Calculations on a Hf atom (bonded to 5 O at 2.03 to 2.13 Å; 2.0 Å from the defect's centre; 2.3 Å into the amorphous HfO2 from the interface) at an O vacancy (charge 0; 1.5 Å into the amorphous HfO2 from the interface) in a stack of 1L WSe₂ covered by amorphous HfO₂ with HSE06 on HSE06+D3(BJ) geometries (remark: one small model of the interface) yield an intrinsic-atomic-orbital (IAO) charge of Hf (ground state) of 1.35 e.